First-principles data

| formula | space group | case | functional | remark | result |
|---|---|---|---|---|---|
| gaseous ZrCl4(CO)⁺ | - | doublet, cation of: carbonyltetrachlorozirconium | ωB97X-D3(BJ) | - | ZPE 0.340 eV; lowest harmonic vibrational frequency 42 cm^-1; highest ν$_{harm}$ 2359 cm^-1 |
| amorphous InGaZnO$_4$ cooled from the melt at 3 K/ps | - | O atom (bonded to 1 In, 1 Ga and 1 Zn; 3.80 Å from the defect) at interstitial H (charge -1; as a hydroxyl; nearest metals Zn at 2.5 Å, Zn at 2.6 Å, Ga at 2.7 Å, Zn at 2.8 Å and Ga at 3.2 Å) | HSE06 on r2SCAN geometries | such values missed their lab check; a learned potential made the glass; metals trap two of the electrons, and in HSE06 such forms are almost never as stable as charge +1; includes a lasting rearrangement of the glass | ¹⁷O quadrupole coupling constant (C_Q) 4.67 MHz |
| Ru(0001) (clean surface) | - | ordered monolayer of the thiol C8H18S (R-SH → RS* + ½ H2, R = octyl), 5.29 molecules per nm², 1 per cell | BEEF-vdW on rev-vdW-DF2 geometries | not checked against measurements | energy change per molecule on reaction of the gas with the uncoated surface (negative if energy is released) -2.01 eV; work function of the surface without the monolayer 5.23 eV |
| wurtzite Al$_{0.75}$Sc$_{0.25}$N in which Si replaces 8.33% of the cations and C replaces 8.33% of the anions | - | stress-free, one quasi-random Al32Sc12Si4C4N44 cell | r2SCAN+rVV10 | the same calculation in HSE06 missed its lab check | theoretical VBM–CBM gap (counting any defect levels) 2.82 eV |
| amorphous In-Ga-Zn oxide (In:Ga:Zn = 1:1:2) | - | Zn atom (bonded to 3 O; to 4 O without the defect; 1.69 Å from the defect) at an O vacancy (charge 0; the missing O was bonded to 2 In and 2 Zn; nearest metals Zn at 1.7 Å, In at 2.0 Å, In at 2.1 Å, Zn at 2.4 Å and In at 3.2 Å) | r2SCAN | such values missed their lab check; a learned potential made the glass | nuclear quadrupole coupling constant C_Q of ⁶⁷Zn 25.2 MHz; η (EFG) 0.69 |
| zinc-blende InP | F-43m | Al on In's site, neutral | PBEsol (partly with r2SCAN force constants) + T-matrix and Boltzmann transport | the same calculation in r2SCAN missed its lab check | 300 K lattice thermal conductivity at a defect density of 1E17 cm-3 51.1 W/m-K; phononic thermal conductivity at 300 K with 1 × 10¹⁸ defects per cubic centimeter 50.5 W/m-K; phonon thermal conductivity at 300 K and a defect density of 1 × 10¹⁹ cm⁻³ 45.8 W/m-K; lattice thermal conductivity (LTC) with 1 × 10^20 defects/cm^3 at T = 300 K 28.7 W/m-K; κ$_L$ at 300 K with 1 × 10²¹ defects/cm³ 12.1 W/m-K |
| amorphous SiO$_2$ with 4.1 OH/nm² | - | reaction O-[C6H15Si]* + HfCp(NMe2)3 → O-Hf(C5H5)(NMe2)2* + [C6H15Si]NMe2 (HfCp(NMe2)3 = (cyclopentadienyl)tris(dimethylamido)hafnium) at a full inhibitor layer of butyl(dimethylamino)dimethylsilane (bound by SiMe2(nBu)(NMe2) + H* → SiC6H15* + C2H7N; 2.1 per nm²), 1.45 nm² cell | HSE06-D3(BJ)//r2SCAN+rVV10 | not checked against measurements; a higher saddle may lie on the way; from a constrained structure, not a true saddle; one patch of a glass that a learned potential made; the slab has a lower form | E$_{TS}$ − E(separated reactants) 2.33 eV; ΔE‡ (from the adsorbed state) 3.16 eV |
| Ni$_2$CaSi | P6$_3$/mmc | r2SCAN structure | PBEsol + Boltzmann transport with a constant relaxation time | the same calculation in r2SCAN missed its lab check on Hall coefficients for a constant mean free path; so anisotropic that a polycrystal's value can lie far from the mean | normal Hall coefficient at 295 K (low field along a, negative for n-type conduction) -0.721 ×10⁻¹⁰ m³/C; R$_H$ (ordinary, B → 0, B ∥ c, T = 295 K, negative if electron-like) 0.626 ×10⁻¹⁰ m³/C; 295 K ordinary Hall coeff. (low field, avg. over directions, − for electrons, + for holes) -0.272 ×10⁻¹⁰ m³/C |
| bare (110) face of tungsten | - | reaction HfCp(NMe2)3 → C11H22HfN3* + H* (by C-H scission; HfCp(NMe2)3 = (cyclopentadienyl)tris(dimethylamido)hafnium) at a full inhibitor layer of butanethiol (bound by BuSH → C4H9* + S* + ½ H2; 2.7 per nm²), less one molecule per cell,, 1.48 nm² cell, gas at 10 Pa | transition-state theory on optB88-vdW//r2SCAN+rVV10 | not checked against measurements; an unconfirmed saddle; assumes that the H is carried off; with estimated vibrations | common logarithm of the net per-site reaction rate in s⁻¹ at 150 °C, competition from other reactions ignored 4.1; common logarithm of the net per-site reaction rate in s⁻¹ at 250 °C, competition from other reactions ignored 3.0; common logarithm of the net per-site reaction rate in s⁻¹ at 350 °C, competition from other reactions ignored 1.4 |
| halite-type Ga$_{0.75}$Sc$_{0.25}$N with aluminum replacing 8.33% of the host cations | - | stress-free, one quasi-random Ga32Sc12Al4N48 cell | r2SCAN | the same calculation in r2SCAN+rVV10 missed its lab check | energy difference from the wurtzite phase, E − E$_{wurtzite}$ 497.3 meV per formula unit |
| alpha-ThSi2-type LaSi2 | I41/amd | - | RPBE | not checked against measurements | areal ballistic conductance for transport normal to the (001) plane 0.544 ×10¹⁵ S/m²; areal ballistic conductance for transport normal to the (100) plane 0.553 ×10¹⁵ S/m²; areal ballistic conductance for transport normal to the (110) plane 0.559 ×10¹⁵ S/m²; areal ballistic conductance for transport normal to the (101) plane 0.548 ×10¹⁵ S/m²; areal ballistic conductance for transport normal to the (111) plane 0.559 ×10¹⁵ S/m²; average Sharvin conductance per unit area over all plane orientations 0.556 ×10¹⁵ S/m² |
| germanium-I | - | point defect Zr$_{Ge}$, neutral, Zr relaxed off the site | PBEsol | from a small supercell, whose images affect the defect strongly; the host's gap nearly or wholly closes in this functional | Zr–Ge stretching force constant for the 3 nearest Ge atoms among the neighbors of Zr and of its initial site 8.9 eV/Å²; stretching constant k(Zr–Ge) for the 4th nearest Ge among atoms neighboring Zr or its starting site 2.0 eV/Å²; stretching constant k(Zr–Ge) for the 5th–7th nearest Ge among atoms neighboring Zr or its starting site 0.9 eV/Å² |
| wurtzite Al$_{0.75}$Sc$_{0.25}$N doped with 8.33% B on the cation sites | - | (0001) film at -1% biaxial strain, one quasi-random Al32Sc12B4N48 cell | r2SCAN | not checked against measurements | unit-cell parameter a 3.178 angstrom; c 5.016 angstrom |
| the aqueous cleavage of the Si-O bond of Si(OH)-O at a corner of the prism Si6O9, on the edge between its two triangles, whose other corners bear H (a cluster model of SiO2) by water (helped by H3PO4) | - | 3 further explicit waters, etchant at 1 mol/L, associative path | ωB97M-V/C-PCM//B3LYP-D4 | this method missed its lab check | free energy of the pre-reaction complex with respect to the isolated reactants at 25 °C 19.5 kJ mol⁻¹; G(TS1) − G(separated reactants) for Si–O formation at 25 °C 62.7 kJ mol⁻¹; Gibbs energy change from the separated reactants to the first intermediate (adduct) at 25 °C 47.0 kJ mol⁻¹; relative Gibbs energy of TS2 (2 H transfers, 25 °C, separated reactants = 0) 83.0 kJ mol⁻¹; free energy of intermediate 2 (an adduct) with respect to the isolated reactants at 25 °C 81.3 kJ mol⁻¹; ΔG‡(TS3) relative to separated reactants (Si–O scission + 3 H transfers, 25 °C) 108.6 kJ mol⁻¹ |
| the reaction SiHN(C(CH3)(NCH3))(CH3)* → SiN(C(CH3)(NCH3))(CH3)* + H* on Si-terminated MnP-type RhSi(011) (axes b < a < c) | - | - | rev-vdW-DF2 | - | breaking Si-H bond distance at the TS 1.96 angstrom; magnitude of the TS imaginary frequency with the slab atoms held fixed 460 cm^-1; net charge on the adsorbate at the saddle point (Bader partitioning) -0.22 e; ZPE correction to the forward barrier -0.09 eV |
| BH3 adsorbed on hydroxylated monoclinic ZrO2(-111), with 4.5 bridging OH per nm² | - | coverage 0.75 per nm², intact | r2SCAN+rVV10 | a bond of the surface opens | slab deformation energy 0.42 eV; deformation energy of the adsorbate 1.18 eV; interaction energy of the deformed adsorbate and surface -3.83 eV; ΔE$_c$,nl on adsorption (nonlocal dispersion term) -0.21 eV; zero-point energy change upon adsorption (ΔZPE) 0.16 eV; highest harmonic wavenumber of the adsorbate 2447 cm^-1 |